Computed values

Crystal & Symmetry & Case & Method & Remark & Result & experiment \\
\hline
trigonal Na$_{12}$Zn$_2$SeS$_7$ & P3m1 & - & r2SCAN meta-GGA & - & energy of formation -1.25 eV per atom & - \\
orthorhombic NbWMoSi$_6$ & Fmm2 & - & GGA-PBEsol & - & density of states within about 0.2 eV of the Fermi level 0.289 states/eV per atom & - \\
zinc-blende tin carbide & F-43m & N substitutional on C, 12.5% N doping & r2SCAN meta-GGA & - & calculated gap between filled and empty levels 0.000 eV & - \\
CsK3Cl4 & C2/m & - & GGA-PBE & - & lattice constant a 15.37 Å; lattice constant b 4.621 Å; lattice constant c 8.058 Å & - \\
2H-copper indium oxide & - & Pb substitutional on In, sublattice concentration 1/8 & r2SCAN meta-GGA & - & calculated widest gap near the Fermi level 0.466 eV; calculated gap between filled and empty levels 0.000 eV & - \\
SbAsI6 & R3 & - & PBE+D3(BJ) & - & density 5.203 g/cm³; mean distance to the nearest neighbour 2.889 Å; lattice constant a 7.249 Å; lattice constant c 20.15 Å; mean distance from Sb to its 6 nearest neighbours 3.026 Å; mean distance from As to its 6 nearest neighbours 2.878 Å & - \\
GeSi11 & Pmm2 & neutral Si vacancy (site 6 of 7), 24-atom cell, Ge-rich & GGA-PBE & doubtful: it includes the strain energy of another functional's geometry & defect formation energy 3.38 eV & - \\
Sb2Y3Al3N8 & Pm & - & PET-OMat-S+D3(BJ) (machine-learned potential) & - & volume 14.0 Å³ per atom & - \\
tetragonal WP (tungsten phosphide) & I4$_1$md & Se substitutional on P, sublattice concentration 1/18 & revTPSS & - & density of states within about 0.4 eV of the Fermi level 0.507 states/eV per atom & - \\
orthorhombic ScInN$_2$ & Pmm2 & - & PW91 & - & calculated widest gap near the Fermi level 1.410 eV; calculated gap between filled and empty levels 1.410 eV & - \\
tetragonal NbWAl$_6$ & P4/mmm & neutral Nb-on-Al antisite (next to 8 Al, 2 Nb and 2 W), 32-atom supercell, referenced to the pure elements & GGA-PBEsol & - & defect formation energy 1.09 eV & - \\
Cd2HgCl6 & - & neutral Cd vacancy in a sheet, 27-atom cell & GGA-PBEsol & - & ionization potential 7.85 eV & - \\
A15 Mo3Si & Pm-3n & Ga substituting for Si, 1 in 8 & MACE-MPA-0 (machine-learned potential) & - & substitution energy 0.55 eV & - \\
monoclinic MgCd$_5$SSe$_2$Te$_3$ & Cm & - & PET-OMAD-S (machine-learned potential) & - & energy of formation -0.55 eV per atom & - \\
rhombohedral CrF$_3$ (chromium(III) fluoride) & R-3c & - & PW91 & - & largest spin moment on one atom 2.724 μB & ordered moment = 3 μB (rhombohedral VF3 type, for Cr, neutron diffraction) \\
monoclinic Hg$_5$Se$_2$Te$_3$ & C2 & - & GGA-PBE & - & lattice constant a 14.53 Å; lattice constant b 6.513 Å; lattice constant c 10.27 Å; density 7.455 g/cm³; mean distance to the nearest neighbour 2.769 Å; β of the conventional cell 135.0 ° & - \\
low quartz (silica) & - & - & GGA-PBEsol & - & energy of formation -2.77 eV per atom & formation enthalpy = -910.94 kJ/mol (alpha, 298 K) \\
trigonal RuCu$_2$Al$_6$ (10-10) surface & P-3m1 & 14.1 Å thin film & r2SCAN meta-GGA & - & density of states within about 0.2 eV of the Fermi level 0.439 states/eV per atom & - \\
hexagonal TiSiC$_2$ & P6$_3$mc & - & HSE06 hybrid DFT & - & calculated band gap 2.01 eV & - \\
trigonal MnFeTe$_2$ (11-20) surface & P-3m1 & 4.1 Å thin film & GGA-PBEsol & - & mean distance to the nearest neighbour 2.590 Å; distance between the film's outermost nuclei 2.889 Å; shortest distance between two atoms 2.585 Å & - \\
TiO2 & - & (001) film, about 9 Å thick, with Se for the outermost O & DFT-LDA & - & ionization potential 6.65 eV & - \\
O1-nickel dioxide & P-3m1 & 2D sheet, 2L & r2SCAN meta-GGA & - & calculated band gap 1.36 eV & - \\
tetragonal LaZnPO & P4/nmm & Bi substitutional on Zn, ε$_{biaxial}$ = -2.4%, strain plane (001) in the ordered-cell basis, doping level 1/8 & optB86b-vdW & doubtful: it includes the strain energy of another functional's geometry & substitution energy 3.92 eV & - \\
monoclinic Hf$_2$PS$_2$Cl & Pm & 2D sheet, 1-layer slab & PBE+D3(BJ) & - & cleavage energy 0.39 J/m² & - \\